Calculated properties

* near-interface Si dangling bond with three Si neighbours in La:HfO$_{2}$/SiO$_{2}$/Si(001), 0.7 Å into the Si from interface 4, the lower (001) face of Si against SiO2: HSE06 (remark: one site in one model; this method failed its lab check) ε$_{vert}$(0→-1) − E$_{V}$(Si) 1.25 eV, energy gained by relaxing the defect in charge state -1 from the geometry of charge state 0 0.21 eV, ε$_{vert}$(-1→0) − E$_{V}$(Si) 0.70 eV, energy gained by relaxing the defect in charge state 0 from the geometry of charge state -1 0.35 eV, mass-weighted distortion ΔQ (0/-1) 2.6 amu^½ Å
* H interstitial close to the Si(110)/SiO$_{2}$ interface, 0.0 Å into the Si from interface 2, bonded to 1 O at charge +1, bonded to 1 Si at charge -1: HSE06 (remark: one site in one model; a metastable level; a charge may be bound only by the small cell; this method missed its lab check; includes rebonding) ε$_{vert}$(-1→0) − E$_{V}$(Si) 0.15 eV, energy gained by relaxing the defect in charge state 0 from the geometry of charge state -1 0.43 eV, mass-weighted distortion ΔQ (0/-1) 4.3 amu^½ Å
* Si vacancy defect near the (001) Si/Si$_{4}$O$_{5}$N$_{2}$ interface, 5.0 Å into the Si from interface 2, at a site bonded to 4 Si: HSE06 (remark: one site in one model; one charge is only metastable; this method missed its lab check) ε$_{vert}$(+2→+1) − E$_{V}$(Si) 0.04 eV, energy gained by relaxing the defect in charge state +1 from the geometry of charge state +2 0.17 eV, ε$_{vert}$(+1→+2) − E$_{V}$(Si) -0.28 eV, energy gained by relaxing the defect in charge state +2 from the geometry of charge state +1 0.15 eV, mass-weighted distortion ΔQ (+2/+1) 2.0 amu^½ Å
* Si vacancy defect near the (001) Si/HfO$_{2}$ interface, 4.6 Å into the Si from interface 1, the upper (001) face of Si against HfO2, at a site bonded to 4 Si: HSE06 (remark: one site in one model; one charge is only metastable; the defect moves or rebonds away from this site; not converged with the cell's size; this method missed its lab check) ε$_{vert}$(-1→-2) − E$_{V}$(Si) 1.46 eV, energy gained by relaxing the defect in charge state -2 from the geometry of charge state -1 0.24 eV, ε$_{vert}$(-2→-1) − E$_{V}$(Si) 0.98 eV, energy gained by relaxing the defect in charge state -1 from the geometry of charge state -2 0.24 eV, mass-weighted distortion ΔQ (-1/-2) 2.9 amu^½ Å